DFT results

PBEsol gives a (001)-oriented surface of Sn6Co4Mg [No. 121] (thickness t = 4.7 Å) a computed electronic band gap of 0.00 eV. HSEsol gives a (10-10)-oriented surface of CdCa2O3 [No. 164] (thickness t = 11.7 Å) a computed electronic band gap of 1.84 eV. HSE03 gives Pd2Nb [No. 71] a computed electronic band gap of 0.00 eV. HSEsol gives Fe3CrSb4 [No. 164] a computed electronic band gap of 0.00 eV. HSE06 predicts that the (010) surface of Cs2BaI4 [C2/m] (10.2 Å film) has a computed electronic band gap of 4.46 eV. HSE06 gives GaMg2 [No. 189] a computed electronic band gap of 0.00 eV. r2SCAN gives Y4SnC2Bi [No. 187] a computed electronic band gap of 0.00 eV. SCAN+rVV10 predicts that a (010)-oriented surface of CdSiN2 [No. 33] (thickness t = 16.7 Å) has a computed electronic band gap of 1.82 eV. optB88-vdW gives InCuAg2Se4 [No. 121] a computed electronic band gap of 0.00 eV. PBEsol predicts that a (110)-oriented surface of Co2NbScSb2 [No. 31] (thickness t = 11.3 Å) (remark: doubtful: the gap is so narrow that the bands may be crossed or inverted) has a computed electronic band gap of 0.09 eV. PBEsol gives a (10-10)-oriented surface of SnRhLu [No. 189] (thickness t = 19.5 Å) a computed electronic band gap of 0.00 eV. GFN1-xTB (tight binding) predicts that GeSiC3 [Imm2] has a computed electronic band gap of 0.00 eV. LDA (VWN) predicts that a (110)-oriented surface of IrMo [No. 123] (thickness t = 3.9 Å) has a computed electronic band gap of 0.00 eV. As measured, bulk IrMo (Pmma) has a band gap of 0 eV (a metal, no gap). HSE06 predicts that a (100)-oriented surface of Al3CuRu2 [No. 129] (thickness t = 8.5 Å) has a computed electronic band gap of 0.00 eV. LDA predicts that CdHgS2 [P3m1] has a computed electronic band gap of 0.00 eV. HSE06 gives a (100)-oriented surface of RuRb2Cl5Br [No. 107] (thickness t = 14.1 Å) (remark: doubtful) a computed electronic band gap of 1.53 eV.